## bare TiN(100), reaction TiI4 → TiI3* + I* at a full inhibitor layer of butanethiol (bound by BuSH → C4H9S* + ½ H2; 5.6 per nm²), less one molecule per cell,, 1.78 nm² cell
r2SCAN+rVV10 results
remark: not checked against measurements; the inhibitors move aside, over an unknown barrier; the reference layer relaxed to a lower form
apparent barrier (transition state vs. separated reactants): 0.45 eV
activation barrier from the adsorbed state: 1.05 eV
shift of the transition-state energy by the inhibitor, inhibited less uninhibited surface, each at its best site: 4.19 eV
energy of the adsorbed products relative to the separated reactants: -0.02 eV

## amorphous HfO$_2$ surface with an OH density of 6.7 nm⁻², reaction [C2H5O]* + Hf(MeCp)2Me(OMe) → Me* + [C2H5O]Hf(MeCp)2(OMe) (Hf(MeCp)2Me(OMe) = methoxo(methyl)bis(methylcyclopentadienyl)hafnium) at a full inhibitor layer of ethanol (bound by EtOH + OH* → C2H5O* + H2O; 5.9 per nm²), 1.19 nm² supercell
ωB97M-V//r2SCAN+rVV10 results
remark: not checked against measurements; a higher saddle may lie on the way; one patch of a glass that a learned potential made
apparent barrier (transition state vs. separated reactants): 2.50 eV
activation barrier from the adsorbed state: 3.52 eV

## amorphous SiO$_2$ surface with an OH density of 4.1 nm⁻², reaction Si(OH)(OtBu)3 → C12H27O4Si* + H* (by O-H scission, and then H2O leaves to the gas; Si(OH)(OtBu)3 = tris(tert-butoxy)(hydroxy)silane) at a full inhibitor layer of (dimethylamino)trimethylsilane (bound by SiMe3(NMe2) + H* → SiC3H9* + C2H7N; 2.8 per nm²), 1.45 nm² supercell
ωB97M-V//r2SCAN+rVV10 results
remark: not checked against measurements; a higher saddle may lie on the way; an unconfirmed saddle; one patch of a glass that a learned potential made; the slab has a lower form
apparent barrier (transition state vs. separated reactants): 1.73 eV
activation barrier from the adsorbed state: 2.56 eV
shift of the transition-state energy by the inhibitor, inhibited less uninhibited surface, each at its best site: 1.99 eV

## bare Cu(111) slab, reaction RuCpEt(CO)2 → Ru(C5H5)Et(CO)* + CO* (RuCpEt(CO)2 = dicarbonyl(cyclopentadienyl)(ethyl)ruthenium) at a full inhibitor layer of aniline (bound by aniline → C6H6N* + ½ H2; 5.4 per nm²), 1.48 nm² supercell
rev-vdW-DF2//r2SCAN+rVV10 results
remark: not checked against measurements; a structure isn't fully relaxed; a surface atom is drawn up, over an unknown barrier; from a constrained structure, not a true saddle; its electronic state is in doubt
apparent barrier (transition state vs. separated reactants): 2.48 eV
activation barrier from the adsorbed state: 2.91 eV
shift of the transition-state energy by the inhibitor, inhibited less uninhibited surface, each at its best site: 2.65 eV

## bare Ru(10$\bar{1}$0) slab, reaction Ru(EtCp)2 → Ru(EtCp)* + EtCp* (Ru(EtCp)2 = bis(ethylcyclopentadienyl)ruthenium) at a full inhibitor layer of aniline (bound by aniline → C6H6N* + ½ H2; 3.3 per nm²), 0.92 nm² supercell
r2SCAN+rVV10 results
remark: not checked against measurements; from a constrained structure, not a true saddle; r2SCAN+rVV10's magnetism here may be an artefact; the inhibitors move aside, over an unknown barrier
apparent barrier (transition state vs. separated reactants): 4.80 eV
shift of the transition-state energy by the inhibitor, inhibited less uninhibited surface, each at its best site: 7.88 eV

## bare W(110) slab, reaction MoCl5 → MoCl4* + Cl* at a full inhibitor layer of octylphosphonic acid (bound by OctPO3H2 → PC8H18O3* + ½ H2; 5.4 per nm²), 1.48 nm² supercell
r2SCAN+rVV10 results
remark: not checked against measurements; an inhibitor lifts off the surface, over an unknown barrier; from a constrained structure, not a true saddle; includes a rearrangement of the surface; the inhibitors move aside, over an unknown barrier; the top may be a constrained point on the way into the layer
apparent barrier (transition state vs. separated reactants): 0.49 eV
shift of the transition-state energy by the inhibitor, inhibited less uninhibited surface, each at its best site: 7.25 eV